molecular O2 interstitial defect in low-density a-InGaZnO4 (5.24 g/cc), site by a void, relaxed structure for q = 0: triplet O2, zero metal coordination on each O by DD-PBE0 (remark: a learned potential made the glass; not checked against measurements, and a related check on crystals missed; one site in one model; includes a lasting rearrangement of the glass) → trap depth E_c − E_t (0/2−) 0.72 eV, trap depth E_c − E_t (0/1−) 0.88 eV, trap depth E_c − E_t (1−/2−) 0.55 eV
dehydrated amorphous SiO2 with strained, exposed Si sites and 1.4 free OH/nm², N atom (bonded to 3 C, and to Si of the surface) of intact adsorbed NEt3, areal coverage of 0.69 per square nanometer by r2SCAN+rVV10 (remark: one small patch, and a learned potential made the glass; the surface is metastable, as it has a lower form) → min. N-C bond distance 1.52 Å, maximum N–C bond length 1.53 Å, N–Si bond length to the surface 1.96 Å, vertical distance above the highest heavy atom of the adsorbate-free surface 0.4 Å
SiF3* → SiF2* + F* on Mo(111) by RPBE//rev-vdW-DF2 → energy barrier for the surface reaction from the adsorbed initial state 0.41 eV
Si(100)-(2×1), with one OH and one H on each dimer, and every OH on the same side of the row, reaction OH* + BuSH → SBu* + H2O (BuSH = butanethiol), 1.18 nm² cell by HSE06-D3(BJ)//r2SCAN+rVV10 (remark: r2SCAN+rVV10 missed its lab check on barriers) → barrier height measured from the adsorbed state 1.04 eV, apparent activation energy relative to the separated reactants 0.33 eV
bare Ru(0001), Mo atom (in Cl3MoO; bonded to O and 3 Cl, and to 2 Ru of the surface) of the adsorbed product of the step MoOCl4 → MoOCl3* + Cl*, coverage 0.99 per nm² by r2SCAN on r2SCAN+rVV10 geometries (remark: the product may have lower forms) → Mo Bader charge (ground state) 1.50 e, final-state partial charge on Mo from Bader analysis, including the charge of the core hole 1.08 e, Bader electrons gained by the adsorbate upon core-hole creation (overestimates the charge transfer) 1.23
HfO2(-111) (monoclinic, hydroxylated, 2.3 terminal OH nm⁻² + 2.3 bridging OH nm⁻²), surface O atom (bonded to 2 Hf, and to Si of the adsorbate; 0.6 Å below the adsorbate-free surface's top heavy atom) beside intact adsorbed (3-aminopropyl)triethoxysilane, areal coverage of 0.76 per square nanometer by r2SCAN+rVV10 (remark: partly dissociated, with a bond stretched by over 18%; a bond of the surface opens) → min. O-Hf bond distance 2.11 Å, maximum O–Hf bond length 2.22 Å, O–Si bond length to the adsorbate 1.68 Å
clean Cu(111) surface, H2 adsorbed on a full inhibitor layer of ethanethiol (bound by EtSH → C2H5S* + ½ H2; 6.1 per nm²), cell footprint 1.48 nm², gas pressure set to 10 Pa by transition-state theory on rev-vdW-DF2//r2SCAN+rVV10 (remark: r2SCAN+rVV10 missed its lab check on layers' densities and losses) → log10 θ_eq of the intact molecule at 250 °C, neglecting reactions -6.3